DFT results

crystal	functional	remark	result
surface reaction CHCHCH(O)CHCCC(ads) + O(ads) → CCHCH(O)CHCCC(ads) + OH(ads) on Ru(10-11)	harmonic transition-state theory on rev-vdW-DF2	this method missed its lab check on barriers; a much lower path may exist	common logarithm of the rate constant of the forward reaction in s⁻¹ per site, at 200 °C and unit coverages -3.6; common logarithm of the rate constant of the forward reaction in s⁻¹ per site, at 300 °C and unit coverages -0.6; common logarithm of the rate constant of the forward reaction in s⁻¹ per site, at 400 °C and unit coverages 1.5; log₁₀(k_−1/s⁻¹), reverse step, per site with θ = 1 for each reacting adsorbate, T = 300 °C -2.1
dissociation of adsorbed Mo(CH2CHCH2)2 into adsorbed Mo(CH2CHCH2)(CH2CHCH) and H on Mo(110)	harmonic transition-state theory on RPBE//rev-vdW-DF2	-	log10 of the rate constant of the forward reaction in s⁻¹ at 200 °C 7.5; log10 of the rate constant of the forward reaction in s⁻¹ at 300 °C 8.6; log10 of the rate constant of the forward reaction in s⁻¹ at 400 °C 9.3; log₁₀(k_−1/s⁻¹), reverse step, per site with θ = 1 for each reacting adsorbate, T = 300 °C 5.4